Relaxed structures from a DFT study of Ni substituting for Al at the coincidence interface of RuAl(110) with O-terminated α-quartz SiO2(0001)

They can include metastable forms and reference structures, such as a clean host or a free molecule. Learned potentials proposed many of the starting structures, and made any amorphous part.

A periodic cell (Al65NiO72Ru66Si30, net moment 1.4 μB), relaxed in r2SCAN with the first 38 atoms held:
234
Lattice="0 8.4365 0 -14.9137 0 0 -0.4803 -0.4658 24.4985" pbc="T T T"
Si -7.204 1.386 21.048
Si -12.244 1.448 21.085
Si -4.684 5.603 21.059
Si -9.737 5.685 21.062
Si -2.287 1.564 21.209
Si -14.626 5.866 21.15
O -5.94 1.934 21.897
O -3.353 5.96 21.913
O -13.342 0.714 22.037
O -10.944 1.733 22.004
O -10.786 4.905 22.041
O -5.75 5.009 22.131
O -13.321 6.007 22.081
O -8.534 6.11 22.073
O -8.107 0.61 22.187
O -1.005 1.626 22.215
O -3.445 1.168 22.319
O -0.766 5.387 22.341
Al -2.356 5.418 23.339
Al -5.171 1.172 23.378
Al -14.395 1.254 23.397
Ru -10.044 3.383 23.498
Ru -6.549 3.363 23.513
Al -11.093 0.989 23.643
Al -8.234 5.227 23.639
Al -11.251 5.661 23.627
Ru -9.485 7.542 23.556
Ru -12.856 7.611 23.581
Ru -3.693 7.573 23.608
Al -8.305 1.555 23.715
Ru -0.801 3.388 23.709
Al -14.129 5.356 23.68
Ru -6.838 7.683 23.672
Al -2.236 1.227 23.808
Ru -3.743 3.349 23.796
Al -5.337 5.646 23.759
Ru -0.823 7.485 23.801
Ru -12.723 3.238 23.884
Ru -6.241 1.714 1.102
Ru -12.247 1.82 1.053
Ru -3.24 5.906 1.11
Ru -9.245 5.955 1.141
Ru -0.346 6.006 1.147
Ru -9.261 1.724 1.183
Ru -0.248 1.699 1.197
Ru -3.34 1.76 1.183
Al -7.765 3.841 1.169
Al -4.847 3.867 1.249
Ru -12.217 5.902 1.167
Ru -6.302 5.964 1.18
Al -10.741 8.047 1.157
Al -4.759 8.051 1.202
Al -1.74 3.815 1.299
Al -13.836 3.887 1.338
Al -10.622 3.865 1.322
Al -13.649 8.056 1.257
Al -7.779 8.064 1.26
Al -1.864 8.103 1.278
Al -13.689 1.724 3.32
Al -10.756 1.737 3.314
Al -7.735 1.714 3.288
Al -4.815 1.74 3.305
Al -1.792 1.719 3.297
Ru -12.231 3.839 3.339
Ru -3.291 3.832 3.313
Ru -6.29 3.854 3.3
Al -13.725 5.949 3.322
Al -10.724 5.936 3.32
Al -4.753 5.943 3.274
Al -7.788 5.964 3.311
Al -1.803 5.955 3.313
Ru -12.206 8.047 3.305
Ru -6.261 8.05 3.321
Ru -9.266 8.063 3.309
Ru -3.308 8.062 3.315
Ru -0.291 8.051 3.305
Ru -9.215 3.823 3.354
Ru -0.31 3.835 3.385
Ru -6.269 1.735 5.428
Ru -3.296 1.74 5.396
Ru -0.281 1.739 5.418
Al -10.777 3.83 5.433
Al -7.71 3.844 5.438
Al -4.776 3.848 5.405
Al -1.836 3.835 5.447
Ru -0.315 5.932 5.442
Ru -6.256 5.956 5.4
Ru -3.274 5.951 5.417
Al -13.754 8.042 5.394
Al -10.702 8.054 5.415
Al -7.788 8.061 5.416
Al -4.766 8.064 5.427
Al -1.78 8.067 5.384
Ru -12.236 1.694 5.466
Ru -9.246 1.75 5.453
Al -13.671 3.841 5.467
Ru -9.251 5.922 5.464
Ru -12.223 5.959 5.473
Al -1.797 1.733 7.439
Al -10.78 1.717 7.532
Al -7.74 1.709 7.531
Al -4.74 1.744 7.519
Al -13.727 1.755 7.55
Ru -0.334 3.83 7.521
Al -13.763 5.897 7.517
Al -7.724 5.982 7.484
Al -4.751 5.968 7.465
Ru -12.275 8.027 7.546
Ru -6.275 8.082 7.505
Ru -3.215 8.068 7.495
Ru -9.208 3.827 7.585
Ru -6.267 3.838 7.594
Ru -3.293 3.848 7.595
Al -10.74 5.925 7.562
Al -1.8 5.943 7.582
Ru -9.326 8.056 7.649
Ru -0.27 8.052 7.577
Ru -12.164 3.816 7.713
Al -4.707 8.204 9.422
Ru -9.297 1.66 9.61
Ru -0.405 1.695 9.623
Al -13.993 3.816 9.633
Ni -1.773 3.982 9.623
Ru -9.155 6.032 9.62
Ru -6.208 5.954 9.596
Ru -6.209 1.802 9.712
Ru -3.131 1.807 9.698
Ru -7.815 3.888 9.681
Al -4.707 3.85 9.715
Ru -12.339 5.834 9.681
Ru -3.381 6.032 9.73
Ru -13.623 8.046 9.665
Al -1.808 8.027 9.684
Ru -11.014 8.053 9.731
Al -7.55 8.1 9.666
Ru -10.393 3.884 9.836
Ru -0.292 5.991 9.758
Ru -12.284 1.792 9.868
Al -7.798 1.857 11.521
Ru -12.228 3.624 11.472
Ru -9.277 7.9 11.471
Al -1.486 2.721 11.618
Al -10.817 5.939 11.624
Al -4.866 6.733 11.59
Al -4.638 1.567 11.685
Al -1.98 5.621 11.687
Al -14.134 1.117 11.754
Al -7.583 5.958 11.752
Al -13.594 6.325 11.937
Al -10.484 1.841 11.964
O -4.63 -0.031 12.639
O -2.281 4.004 12.68
O -7.625 4.592 12.825
O -13.561 4.665 12.844
O -14.481 8.017 12.78
O -14.933 2.403 12.918
O -8.91 2.41 12.889
O -11.972 6.662 12.937
O -6.274 6.709 12.868
O -4.538 2.657 13.045
O -10.452 0.404 13.072
O -1.805 6.639 13.091
Si -14.081 3.492 13.844
Si -3.485 3.605 13.758
Si -8.401 3.659 13.823
Si -0.836 7.662 13.813
Si -5.7 7.918 13.798
Si -11.247 7.735 13.939
O -1.685 0.512 14.34
O -6.791 0.564 14.287
O -4.206 4.938 14.326
O -9.649 4.411 14.546
O -12.931 2.675 14.681
O -12.363 0.094 14.794
O -14.987 4.297 14.913
O -10.228 6.957 14.936
O -2.749 2.856 14.985
O -7.437 3.028 14.968
O -15.047 6.981 15.103
O -4.967 7.312 15.097
Si -12.35 1.478 15.628
Si -2.12 1.495 15.556
Si -7.077 1.574 15.557
Si -9.679 5.611 15.644
Si -4.487 5.855 15.629
Si -14.666 5.601 15.821
O -10.839 1.768 16.14
O -13.1 5.667 16.206
O -8.182 5.838 16.216
O -5.726 1.683 16.422
O -0.804 1.875 16.396
O -3.105 6.037 16.435
O -8.313 1.033 16.451
O -3.204 0.844 16.567
O -5.635 5.234 16.59
O -13.262 1.233 16.934
O -10.635 5.176 16.871
Si -9.712 1.32 17.229
O -0.61 5.441 17.169
Si -7.072 5.416 17.326
Si -4.56 1.136 17.396
Si -12.113 5.426 17.462
Si -14.731 1.391 17.564
Si -2.144 5.548 17.63
O -10.126 -0.045 18.006
O -4.999 -0.252 18.077
O -7.472 4.043 18.085
O -2.599 4.091 18.126
O -0.356 -0.001 18.18
O -9.561 2.513 18.308
O -12.61 4.123 18.276
O -7.004 6.581 18.445
O -12.106 6.71 18.444
O -4.336 2.218 18.581
O -14.673 2.501 18.734
O -2.19 6.618 18.841
Si -8.571 3.478 19.148
Si -11.097 7.766 19.15
Si -6.031 7.629 19.188
Si -3.54 3.44 19.252
Si -13.642 3.561 19.382
Si -1.223 7.789 19.376
O -6.891 0.396 19.813
O -11.959 0.531 19.789
O -4.533 4.554 19.836
O -9.35 4.714 19.823
O -14.524 4.76 19.999
O -2.17 0.454 20.065
O -10.296 7.03 20.342
O -7.917 2.656 20.361
O -5.216 6.97 20.398
O -2.617 2.959 20.498
O -15.122 7.244 20.503
O -12.83 2.865 20.578

A periodic cell (Al65NiO72Ru66Si30, net moment 0.7 μB), relaxed in r2SCAN with the first 38 atoms held:
234
Lattice="0 8.4365 0 -14.9137 0 0 -0.4803 -0.4658 24.4985" pbc="T T T"
Si -7.204 1.386 21.048
Si -12.244 1.448 21.085
Si -4.684 5.603 21.059
Si -9.737 5.685 21.062
Si -2.287 1.564 21.209
Si -14.626 5.866 21.15
O -5.94 1.934 21.897
O -3.353 5.96 21.913
O -13.342 0.714 22.037
O -10.944 1.733 22.004
O -10.786 4.905 22.041
O -5.75 5.009 22.131
O -13.321 6.007 22.081
O -8.534 6.11 22.073
O -8.107 0.61 22.187
O -1.005 1.626 22.215
O -3.445 1.168 22.319
O -0.766 5.387 22.341
Al -2.356 5.418 23.339
Al -5.171 1.172 23.378
Al -14.395 1.254 23.397
Ru -10.044 3.383 23.498
Ru -6.549 3.363 23.513
Al -11.093 0.989 23.643
Al -8.234 5.227 23.639
Al -11.251 5.661 23.627
Ru -9.485 7.542 23.556
Ru -12.856 7.611 23.581
Ru -3.693 7.573 23.608
Al -8.305 1.555 23.715
Ru -0.801 3.388 23.709
Al -14.129 5.356 23.68
Ru -6.838 7.683 23.672
Al -2.236 1.227 23.808
Ru -3.743 3.349 23.796
Al -5.337 5.646 23.759
Ru -0.823 7.485 23.801
Ru -12.723 3.238 23.884
Ru -6.241 1.715 1.102
Ru -12.247 1.819 1.054
Ru -3.242 5.909 1.11
Ru -9.246 5.957 1.14
Ru -0.343 6.009 1.145
Ru -9.261 1.724 1.183
Ru -0.248 1.699 1.197
Ru -3.342 1.76 1.182
Al -7.768 3.841 1.167
Al -4.846 3.868 1.248
Ru -12.217 5.904 1.167
Ru -6.302 5.965 1.179
Al -10.74 8.047 1.158
Al -4.76 8.052 1.2
Al -1.74 3.819 1.297
Al -13.835 3.888 1.336
Al -10.623 3.866 1.32
Al -13.65 8.057 1.259
Al -7.78 8.064 1.26
Al -1.863 8.103 1.278
Al -13.691 1.727 3.323
Al -10.756 1.738 3.317
Al -7.736 1.714 3.291
Al -4.816 1.744 3.307
Al -1.791 1.723 3.299
Ru -12.229 3.84 3.337
Ru -3.29 3.832 3.313
Ru -6.294 3.853 3.296
Al -10.723 5.937 3.319
Al -4.751 5.939 3.269
Al -13.725 5.952 3.319
Al -7.794 5.964 3.305
Al -1.799 5.955 3.307
Ru -12.207 8.049 3.307
Ru -6.258 8.048 3.322
Ru -9.266 8.064 3.311
Ru -3.31 8.064 3.311
Ru -0.294 8.056 3.306
Ru -9.218 3.822 3.353
Ru -0.308 3.837 3.382
Ru -6.267 1.722 5.436
Ru -3.297 1.728 5.4
Ru -0.285 1.731 5.423
Al -10.777 3.83 5.431
Al -7.712 3.84 5.431
Al -4.787 3.848 5.386
Al -1.824 3.838 5.436
Ru -0.31 5.945 5.432
Ru -6.264 5.965 5.39
Ru -3.272 5.964 5.402
Al -13.753 8.045 5.4
Al -10.702 8.056 5.419
Al -7.79 8.061 5.42
Al -4.761 8.062 5.436
Al -1.787 8.068 5.394
Ru -12.238 1.695 5.471
Ru -9.246 1.747 5.457
Al -13.673 3.841 5.46
Ru -9.251 5.922 5.465
Ru -12.222 5.962 5.47
Al -1.805 1.746 7.444
Al -4.754 5.967 7.434
Al -10.777 1.719 7.536
Al -7.738 1.699 7.526
Al -4.739 1.73 7.545
Ru -0.3 3.837 7.51
Ru -3.341 3.853 7.507
Al -13.76 5.911 7.517
Al -7.721 5.985 7.474
Al -1.799 5.959 7.549
Ru -6.241 8.077 7.536
Al -13.73 1.755 7.572
Ru -9.206 3.828 7.583
Ru -6.282 3.833 7.583
Al -10.738 5.929 7.56
Ru -12.274 8.036 7.55
Ru -3.247 8.068 7.55
Ru -0.287 8.063 7.587
Ru -12.155 3.819 7.707
Ru -9.316 8.056 7.654
Al -1.842 3.974 9.447
Ru -6.182 5.964 9.548
Ru -9.286 1.66 9.609
Al -13.939 3.818 9.631
Ru -9.148 6.039 9.627
Ni -4.74 8.214 9.555
Ru -0.421 1.712 9.68
Ru -6.216 1.81 9.696
Ru -3.147 1.792 9.706
Al -4.739 3.85 9.691
Ru -7.809 3.889 9.673
Ru -12.328 5.841 9.678
Ru -3.396 6.017 9.703
Ru -13.624 8.044 9.672
Al -1.83 8.004 9.687
Ru -11.003 8.055 9.734
Al -7.503 8.097 9.684
Ru -10.387 3.885 9.835
Ru -0.293 5.969 9.78
Ru -12.275 1.79 9.871
Al -7.791 1.871 11.518
Ru -12.208 3.625 11.494
Al -4.858 6.94 11.505
Ru -9.263 7.91 11.468
Al -10.816 5.944 11.624
Al -4.655 1.563 11.666
Al -1.449 2.626 11.726
Al -1.979 5.676 11.694
Al -7.551 5.943 11.726
Al -14.077 1.107 11.772
Al -13.601 6.304 11.937
Al -10.468 1.85 11.965
O -2.26 4.009 12.639
O -4.59 0.029 12.708
O -6.277 6.804 12.778
O -14.471 8.016 12.794
O -8.893 2.447 12.878
O -7.588 4.641 12.876
O -13.537 4.661 12.869
O -11.964 6.674 12.933
O -14.912 2.389 12.965
O -4.541 2.701 12.993
O -10.43 0.413 13.075
O -1.823 6.667 13.109
Si -3.484 3.627 13.72
Si -8.391 3.685 13.83
Si -0.831 7.677 13.82
Si -5.708 7.938 13.799
Si -14.067 3.5 13.873
Si -11.239 7.747 13.935
O -1.672 0.537 14.332
O -6.802 0.582 14.291
O -4.192 4.953 14.311
O -9.654 4.425 14.54
O -12.918 2.695 14.714
O -12.358 0.11 14.781
O -2.746 2.867 14.942
O -14.99 4.311 14.921
O -10.228 6.97 14.942
O -7.451 3.039 14.986
O -15.058 6.995 15.117
O -5.021 7.291 15.101
Si -2.126 1.516 15.545
Si -12.351 1.478 15.641
Si -7.088 1.582 15.565
Si -9.683 5.619 15.645
Si -4.5 5.847 15.623
Si -14.674 5.614 15.832
O -10.844 1.764 16.161
O -13.109 5.681 16.216
O -8.185 5.839 16.22
O -5.737 1.692 16.43
O -0.82 1.895 16.404
O -3.122 6.047 16.436
O -3.219 0.862 16.543
O -8.317 1.032 16.461
O -5.638 5.207 16.583
O -13.279 1.216 16.931
O -10.641 5.179 16.868
Si -9.713 1.315 17.243
O -0.623 5.451 17.175
Si -7.072 5.409 17.323
Si -4.565 1.141 17.393
Si -12.118 5.427 17.466
Si -14.746 1.392 17.564
Si -2.16 5.554 17.629
O -10.126 -0.054 18.013
O -4.995 -0.25 18.074
O -7.478 4.039 18.086
O -2.61 4.093 18.119
O -0.378 0 18.173
O -9.566 2.507 18.323
O -12.616 4.118 18.27
O -6.993 6.577 18.439
O -12.108 6.703 18.456
O -4.335 2.215 18.583
O -14.675 2.496 18.738
O -2.206 6.617 18.845
Si -8.572 3.478 19.152
Si -6.028 7.629 19.185
Si -11.1 7.763 19.156
Si -3.541 3.439 19.251
Si -13.644 3.558 19.382
Si -1.232 7.786 19.376
O -6.89 0.395 19.812
O -11.961 0.531 19.789
O -4.534 4.551 19.838
O -9.351 4.716 19.822
O -14.524 4.758 20
O -2.175 0.45 20.069
O -10.297 7.032 20.349
O -7.915 2.659 20.365
O -5.214 6.97 20.396
O -2.612 2.959 20.494
O -15.123 7.241 20.495
O -12.828 2.865 20.577

A periodic cell (Al65NiO72Ru66Si30, net moment 0.1 μB), relaxed in r2SCAN with the first 38 atoms held:
234
Lattice="0 8.4365 0 -14.9137 0 0 -0.4803 -0.4658 24.4985" pbc="T T T"
Si -7.204 1.386 21.048
Si -12.244 1.448 21.085
Si -4.684 5.603 21.059
Si -9.737 5.685 21.062
Si -2.287 1.564 21.209
Si -14.626 5.866 21.15
O -5.94 1.934 21.897
O -3.353 5.96 21.913
O -13.342 0.714 22.037
O -10.944 1.733 22.004
O -10.786 4.905 22.041
O -5.75 5.009 22.131
O -13.321 6.007 22.081
O -8.534 6.11 22.073
O -8.107 0.61 22.187
O -1.005 1.626 22.215
O -3.445 1.168 22.319
O -0.766 5.387 22.341
Al -2.356 5.418 23.339
Al -5.171 1.172 23.378
Al -14.395 1.254 23.397
Ru -10.044 3.383 23.498
Ru -6.549 3.363 23.513
Al -11.093 0.989 23.643
Al -8.234 5.227 23.639
Al -11.251 5.661 23.627
Ru -9.485 7.542 23.556
Ru -12.856 7.611 23.581
Ru -3.693 7.573 23.608
Al -8.305 1.555 23.715
Ru -0.801 3.388 23.709
Al -14.129 5.356 23.68
Ru -6.838 7.683 23.672
Al -2.236 1.227 23.808
Ru -3.743 3.349 23.796
Al -5.337 5.646 23.759
Ru -0.823 7.485 23.801
Ru -12.723 3.238 23.884
Ru -6.243 1.714 1.102
Ru -12.248 1.819 1.055
Ru -3.242 5.907 1.109
Ru -9.247 5.957 1.141
Ru -0.345 6.008 1.146
Ru -9.263 1.724 1.184
Ru -0.248 1.698 1.197
Ru -3.343 1.762 1.181
Al -7.77 3.841 1.165
Al -4.85 3.868 1.247
Ru -12.218 5.904 1.168
Ru -6.305 5.964 1.18
Al -10.742 8.047 1.157
Al -4.762 8.051 1.2
Al -1.74 3.817 1.297
Al -13.835 3.888 1.336
Al -10.624 3.866 1.321
Al -13.648 8.057 1.258
Al -7.783 8.065 1.26
Al -1.866 8.104 1.275
Al -13.69 1.726 3.324
Al -10.76 1.739 3.319
Al -7.739 1.714 3.29
Al -4.822 1.742 3.305
Al -1.793 1.723 3.295
Ru -12.231 3.842 3.34
Ru -3.294 3.832 3.309
Ru -6.299 3.855 3.293
Al -10.724 5.937 3.321
Al -4.755 5.943 3.269
Al -13.728 5.952 3.319
Al -7.796 5.965 3.31
Al -1.805 5.955 3.31
Ru -12.207 8.048 3.307
Ru -6.264 8.049 3.321
Ru -9.27 8.064 3.312
Ru -3.312 8.065 3.309
Ru -0.294 8.055 3.299
Ru -9.22 3.824 3.353
Ru -0.31 3.836 3.381
Ru -6.276 1.734 5.429
Ru -3.3 1.733 5.389
Ru -0.288 1.729 5.42
Al -10.777 3.828 5.435
Al -7.722 3.841 5.437
Al -4.793 3.846 5.385
Al -1.83 3.838 5.435
Ru -0.316 5.943 5.431
Ru -6.263 5.957 5.392
Ru -3.283 5.958 5.405
Al -13.752 8.044 5.394
Al -10.706 8.054 5.424
Al -7.792 8.059 5.421
Al -4.773 8.066 5.427
Al -1.784 8.066 5.38
Ru -12.24 1.695 5.475
Ru -9.25 1.746 5.46
Al -13.68 3.838 5.46
Ru -9.257 5.919 5.47
Ru -12.225 5.959 5.472
Al -1.814 1.748 7.445
Al -10.778 1.715 7.537
Al -7.75 1.703 7.539
Al -4.743 1.739 7.53
Ru -0.312 3.828 7.512
Ru -3.355 3.857 7.508
Al -13.77 5.908 7.508
Al -7.719 5.978 7.475
Al -4.763 5.979 7.462
Ru -6.276 8.083 7.512
Ru -3.214 8.066 7.492
Al -13.732 1.749 7.567
Ru -9.221 3.827 7.602
Ru -6.291 3.832 7.588
Al -10.742 5.929 7.566
Al -1.799 5.952 7.563
Ru -12.275 8.033 7.561
Ru -0.274 8.057 7.571
Ru -12.167 3.823 7.709
Ru -9.323 8.043 7.662
Al -4.705 8.198 9.426
Al -1.859 3.964 9.452
Ru -9.305 1.64 9.627
Al -13.954 3.781 9.63
Ru -9.146 6.041 9.64
Ru -6.213 5.953 9.594
Ru -0.42 1.693 9.67
Ru -6.22 1.794 9.717
Al -4.744 3.832 9.691
Ru -7.832 3.887 9.693
Ru -12.344 5.79 9.676
Ru -13.632 8.009 9.684
Al -1.788 7.98 9.671
Al -7.549 8.095 9.684
Ru -3.127 1.777 9.755
Ru -10.416 3.891 9.846
Ru -0.279 5.935 9.786
Ru -3.397 6.017 9.761
Ru -11.033 8.009 9.752
Ru -12.286 1.774 9.867
Ru -9.31 7.924 11.44
Al -7.798 1.826 11.535
Ru -12.218 3.612 11.472
Ni -10.755 5.809 11.562
Al -4.878 6.731 11.603
Al -4.661 1.572 11.705
Al -1.459 2.604 11.732
Al -1.965 5.661 11.723
Al -7.599 5.956 11.746
Al -14.077 1.085 11.766
Al -10.483 1.85 11.973
Al -13.513 6.309 11.971
O -4.643 -0.028 12.652
O -2.254 3.989 12.659
O -14.471 8.024 12.807
O -8.91 2.41 12.89
O -13.509 4.633 12.852
O -7.667 4.625 12.852
O -11.982 6.673 12.919
O -6.287 6.71 12.867
O -10.438 0.388 13.048
O -14.904 2.38 12.953
O -4.531 2.667 13.06
O -1.802 6.649 13.135
Si -3.468 3.617 13.751
Si -8.418 3.657 13.834
Si -0.82 7.677 13.836
Si -5.714 7.913 13.806
Si -14.051 3.484 13.866
Si -11.237 7.708 13.908
O -1.677 0.533 14.341
O -6.803 0.56 14.293
O -4.179 4.957 14.312
O -9.666 4.368 14.587
O -12.914 2.666 14.708
O -12.325 0.085 14.789
O -14.969 4.314 14.905
O -10.202 6.939 14.901
O -2.725 2.878 14.981
O -7.43 3.024 14.961
O -15.044 7.001 15.135
O -4.976 7.309 15.103
Si -12.332 1.457 15.637
Si -2.109 1.513 15.562
Si -7.075 1.575 15.56
Si -9.676 5.603 15.642
Si -4.481 5.856 15.627
Si -14.659 5.609 15.831
O -10.829 1.763 16.156
O -13.095 5.671 16.216
O -8.174 5.831 16.207
O -5.718 1.686 16.417
O -0.79 1.884 16.401
O -3.102 6.041 16.437
O -8.301 1.036 16.467
O -3.197 0.862 16.567
O -5.627 5.22 16.58
O -13.254 1.202 16.935
O -10.626 5.203 16.886
Si -9.702 1.317 17.242
O -0.608 5.43 17.172
Si -7.065 5.411 17.317
Si -4.557 1.141 17.396
Si -12.108 5.434 17.472
Si -14.72 1.385 17.566
Si -2.143 5.545 17.631
O -10.117 -0.049 18.016
O -4.992 -0.248 18.077
O -7.468 4.043 18.085
O -2.601 4.089 18.124
O -0.361 -0.001 18.18
O -9.557 2.512 18.32
O -12.599 4.127 18.283
O -6.992 6.581 18.433
O -12.112 6.715 18.457
O -4.34 2.219 18.585
O -14.655 2.496 18.733
O -2.188 6.614 18.843
Si -8.565 3.482 19.15
Si -6.028 7.63 19.184
Si -11.096 7.768 19.155
Si -3.541 3.44 19.253
Si -13.635 3.562 19.385
Si -1.224 7.788 19.378
O -6.89 0.395 19.812
O -11.957 0.537 19.788
O -4.532 4.554 19.837
O -9.345 4.718 19.823
O -14.523 4.759 19.999
O -2.172 0.452 20.066
O -10.299 7.032 20.35
O -7.911 2.661 20.365
O -5.216 6.969 20.396
O -2.615 2.96 20.498
O -15.122 7.244 20.504
O -12.828 2.869 20.585

A periodic cell (Al65NiO72Ru66Si30, net moment 1.4 μB), relaxed in r2SCAN with the first 38 atoms held:
234
Lattice="0 8.4365 0 -14.9137 0 0 -0.4803 -0.4658 24.4985" pbc="T T T"
Si -7.204 1.386 21.048
Si -12.244 1.448 21.085
Si -4.684 5.603 21.059
Si -9.737 5.685 21.062
Si -2.287 1.564 21.209
Si -14.626 5.866 21.15
O -5.94 1.934 21.897
O -3.353 5.96 21.913
O -13.342 0.714 22.037
O -10.944 1.733 22.004
O -10.786 4.905 22.041
O -5.75 5.009 22.131
O -13.321 6.007 22.081
O -8.534 6.11 22.073
O -8.107 0.61 22.187
O -1.005 1.626 22.215
O -3.445 1.168 22.319
O -0.766 5.387 22.341
Al -2.356 5.418 23.339
Al -5.171 1.172 23.378
Al -14.395 1.254 23.397
Ru -10.044 3.383 23.498
Ru -6.549 3.363 23.513
Al -11.093 0.989 23.643
Al -8.234 5.227 23.639
Al -11.251 5.661 23.627
Ru -9.485 7.542 23.556
Ru -12.856 7.611 23.581
Ru -3.693 7.573 23.608
Al -8.305 1.555 23.715
Ru -0.801 3.388 23.709
Al -14.129 5.356 23.68
Ru -6.838 7.683 23.672
Al -2.236 1.227 23.808
Ru -3.743 3.349 23.796
Al -5.337 5.646 23.759
Ru -0.823 7.485 23.801
Ru -12.723 3.238 23.884
Ru -6.237 1.704 1.103
Ru -12.238 1.81 1.057
Ru -9.241 5.947 1.142
Ru -3.235 5.898 1.108
Ru -0.332 5.999 1.147
Ru -9.253 1.714 1.186
Ru -3.333 1.749 1.185
Ru -0.239 1.688 1.197
Al -7.761 3.833 1.166
Al -4.839 3.854 1.244
Ru -12.208 5.895 1.169
Ru -6.296 5.953 1.181
Al -10.731 8.04 1.16
Al -4.752 8.043 1.201
Al -1.73 3.807 1.298
Al -13.824 3.877 1.334
Al -10.615 3.854 1.321
Al -13.64 8.047 1.263
Al -7.774 8.053 1.261
Al -1.853 8.093 1.277
Al -13.668 1.707 3.325
Al -10.737 1.72 3.327
Al -7.725 1.696 3.298
Al -4.801 1.719 3.307
Al -1.774 1.704 3.299
Ru -12.21 3.823 3.341
Ru -6.278 3.83 3.292
Ru -3.278 3.812 3.309
Al -13.704 5.934 3.325
Al -10.703 5.919 3.327
Al -7.785 5.945 3.306
Al -4.74 5.924 3.264
Al -1.775 5.933 3.304
Ru -12.187 8.03 3.313
Ru -9.249 8.047 3.319
Ru -6.247 8.03 3.325
Ru -3.291 8.043 3.312
Ru -0.275 8.038 3.31
Ru -9.204 3.805 3.354
Ru -0.286 3.815 3.379
Ru -6.246 1.701 5.441
Ru -3.276 1.702 5.396
Ru -0.256 1.697 5.421
Al -10.747 3.802 5.439
Al -7.698 3.811 5.429
Al -4.771 3.812 5.388
Al -1.79 3.804 5.424
Ru -6.252 5.926 5.377
Ru -3.249 5.924 5.385
Ru -0.281 5.919 5.434
Al -13.718 8.015 5.409
Al -10.675 8.031 5.434
Al -7.757 8.032 5.444
Al -4.742 8.032 5.428
Al -1.768 8.036 5.404
Ru -12.21 1.672 5.482
Ru -9.219 1.713 5.471
Al -13.65 3.815 5.46
Ru -12.186 5.932 5.481
Ru -9.223 5.9 5.484
Al -1.78 1.695 7.436
Al -4.739 5.919 7.387
Al -7.698 1.66 7.548
Ru -3.296 3.797 7.482
Ru -0.268 3.794 7.507
Al -13.724 5.873 7.516
Al -7.672 5.942 7.519
Al -1.77 5.919 7.54
Ru -6.205 8.026 7.53
Ru -3.211 8.025 7.527
Al -13.693 1.72 7.578
Al -10.74 1.68 7.56
Al -4.713 1.684 7.555
Ru -9.197 3.798 7.563
Ru -6.268 3.8 7.58
Al -10.696 5.9 7.603
Ru -12.239 7.998 7.559
Ru -0.242 8.024 7.589
Ru -12.126 3.788 7.716
Ru -9.281 8.006 7.682
Al -1.809 3.927 9.434
Ru -9.223 1.64 9.625
Al -4.631 3.684 9.645
Al -13.903 3.773 9.63
Ru -6.022 5.847 9.596
Ru -3.415 5.918 9.615
Al -7.469 8.023 9.649
Al -4.671 8.108 9.622
Ru -6.176 1.717 9.709
Ru -0.396 1.674 9.674
Ru -7.791 3.851 9.701
Ru -12.304 5.83 9.689
Ru -9.062 6.013 9.723
Al -1.77 7.913 9.669
Ru -13.583 8.039 9.679
Ru -3.055 1.69 9.777
Ru -10.374 3.872 9.824
Ru -0.242 5.919 9.761
Ru -10.963 8.055 9.783
Ru -12.24 1.779 9.908
Ru -12.197 3.671 11.515
Ni -6.176 3.661 11.541
Ru -9.18 7.946 11.49
Al -7.767 1.83 11.592
Al -1.939 5.687 11.632
Al -10.797 5.986 11.637
Al -4.632 1.536 11.742
Al -1.476 2.617 11.743
Al -7.334 5.973 11.737
Al -14.049 1.144 11.772
Al -13.582 6.366 11.947
Al -10.43 1.89 11.961
O -2.272 4.066 12.604
O -4.665 2.97 12.824
O -14.469 8.046 12.769
O -4.792 0.219 12.863
O -14.912 2.433 12.944
O -8.898 2.59 12.874
O -7.281 4.633 12.936
O -13.543 4.729 12.875
O -11.932 6.743 12.934
O -7.078 7.259 12.89
O -1.833 6.714 13.017
O -10.393 0.494 13.101
Si -3.535 3.744 13.656
Si -5.981 8.07 13.749
Si -8.331 3.794 13.825
Si -0.858 7.708 13.768
Si -14.093 3.561 13.86
Si -11.245 7.848 13.936
O -1.688 0.566 14.292
O -9.576 4.705 14.343
O -4.204 5.036 14.314
O -6.883 0.842 14.378
O -12.412 0.212 14.712
O -12.937 2.786 14.712
O -2.868 2.83 14.804
O -15.056 4.338 14.894
O -10.286 7.112 15.016
O -5.342 7.257 15.015
O -7.592 3.201 15.134
O -15.101 7.019 15.064
Si -2.233 1.522 15.486
Si -12.418 1.54 15.631
Si -9.713 5.726 15.61
Si -4.651 5.926 15.589
Si -7.168 1.736 15.676
Si -14.762 5.646 15.812
O -10.933 1.799 16.214
O -13.211 5.712 16.24
O -8.265 5.914 16.29
O -3.356 0.868 16.446
O -0.981 1.936 16.416
O -3.291 6.176 16.447
O -8.382 1.13 16.554
O -5.83 1.845 16.563
O -5.723 5.192 16.568
O -10.727 5.134 16.727
O -13.411 1.244 16.86
O -0.771 5.504 17.109
Si -9.798 1.348 17.294
Si -7.135 5.403 17.337
Si -4.633 1.165 17.395
Si -12.158 5.405 17.424
Si -14.858 1.421 17.535
Si -2.3 5.617 17.589
O -5.075 -0.248 18.027
O -10.171 -0.053 18.02
O -0.453 0.016 18.15
O -7.557 4.014 18.06
O -2.719 4.137 18.064
O -12.649 4.09 18.226
O -9.682 2.514 18.408
O -7.013 6.526 18.497
O -12.088 6.652 18.451
O -4.286 2.155 18.629
O -14.729 2.51 18.72
O -2.273 6.63 18.85
Si -8.615 3.466 19.163
Si -6.047 7.614 19.183
Si -11.121 7.741 19.164
Si -3.543 3.433 19.25
Si -13.665 3.546 19.359
Si -1.268 7.776 19.369
O -6.898 0.38 19.827
O -11.992 0.499 19.802
O -9.36 4.725 19.826
O -4.549 4.516 19.87
O -14.513 4.756 20.001
O -2.191 0.432 20.094
O -7.919 2.655 20.362
O -10.305 7.034 20.362
O -5.187 6.97 20.375
O -12.835 2.849 20.544
O -2.572 2.962 20.471
O -15.133 7.224 20.464
